Formula & Space group & System & Functional & Remark & Result \\
\hline
amorphous oxide with a metal composition of In:Ga:Zn = 3:2:1 & - & O atom (bonded to 3 In and 1 Zn; to 4 In and 1 Zn without the defect; 3.22 Å from the defect) at an O vacancy holding two H (charge 0; as two H on metals; the missing O was bonded to 2 In, 1 Ga and 1 Zn; nearest metals Zn at 1.7 Å, Ga at 2.0 Å, In at 2.8 Å, In at 2.8 Å and In at 3.2 Å) & LAK on r²SCAN geometries & such values missed their lab check; a learned potential made the glass; includes a lasting rearrangement of the glass & nuclear quadrupole coupling constant C_Q of ¹⁷O -2.12 MHz \\
short-circuited Pt/o-Hf$_{0.5}$Zr$_{0.5}$O$_2$/Pt heterostructure (polar Pca2_1 phase, all layers (111)-oriented) & - & film thickness 10 cation planes, chemically ordered alloy, face-centered cubic platinum strained in-plane to match the film, atomically sharp interfaces, single-domain state, P measured from cubic fluorite & r²SCAN+rVV10 & this method missed its lab check; an electrode reconstructed; includes any change in the interface's bonding & electron barrier with polarization pointing away from the electrode minus that with it pointing toward the electrode 0.03 eV; effective screening length 0.004 Å \\
Ru(0001)-p(2×2)-O (θ = 1/4, hcp sites) & - & F atom (bonded to Si; one of 2 alike) of intact adsorbed SiF2, adsorbed at a surface density of 0.99 × 10¹⁴ per cm² & PBEsol ΔSCF on r²SCAN+rVV10 geometries & not checked against measurements; a bond of the surface opens & F 1s BE shift (after adding the work function of the surface without adsorbates, reference: F attached to Si in SiF$_2$ vapor) -2.82 eV \\
amorphous oxide with a metal composition of In:Ga:Zn = 1:4:1 & - & O atom (bonded to 1 In and 2 Ga at 1.82 to 2.14 Å), quenched structure 3, no defects & r²SCAN & such values missed their lab check; a learned potential made the glass & nuclear quadrupole coupling constant C_Q of ¹⁷O 5.45 MHz; η (EFG) 0.35 \\
the aqueous oxidation of the Si-Si bond of SiF-Si at a corner of a ten-atom cage cut from silicon and capped with H, as on a (111) face (a cluster model of silicon) by H2O2 with F⁻ & - & 3 further explicit waters, etchant at 1 mol/L, its parts already together, multistep oxidation & ωB97M-V/SMD//B3LYP-D4 & this method missed its lab check; the change with temperature is unreliable & free energy of activation ΔG$_{act}$ (80 °C, max. rise from reactants or any prior minimum) 82.5 kJ mol⁻¹; decadic logarithm of the Eyring–Polanyi rate per bond in s⁻¹ at 80 °C with the pre-formed etchant complex at 1 mol dm⁻³ 0.7 \\
Al$_3$Nb & #139 & Ge diffusing by the vacancy mechanism, substituting for Al, as a complex with a vacant Al site & r²SCAN & not checked against measurements; activation energies built on it missed their lab check & migration energy in the (001) plane 1.24 eV; upper bound on the migration barrier for three-dimensional diffusion 1.53 eV; E$_{saddle}$,max (solute hops) − E$_{min}$ (solute–vacancy pair) 1.03 eV \\
β-N$_4$Si$_3$ & - & Hf$_{\mathrm{Si}}$-Si$_{\mathrm{N}}$ complex, charge 0, spin 1/2, on the N site with 3 Si at a mean 1.74 Å, about C1 symmetry, nucleus: N with 3 Si at 1.71 to 1.72 Å, 3.87 Å from the atom with the most spin & r²SCAN on HSE06 geometries & - & quadrupolar coupling constant C$_Q$ for nitrogen-14 -2.15 MHz; Voronoi spin population of the atom 0.026 electrons \\
clean Co(0001) & - & surface Co atom (bonded to 9 Co, and to Al of the adsorbate; level with the adsorbate-free surface's top heavy atom; one of 3 alike) beside the adsorbed product of the step AlMe3 → AlMe2* + Me*, adsorbed at a surface density of 1.19 × 10¹⁴ per cm² & PBEsol ΔSCF on r²SCAN+rVV10 geometries & its lab check passed, but had no case like this; its calibration, in a metal, may not carry over; the product may have lower forms; about the mean of a spin-split line & Co 2p3/2 core-level binding energy (CLBE, Fermi-level reference, aligned to one measured peak) 778.20 eV \\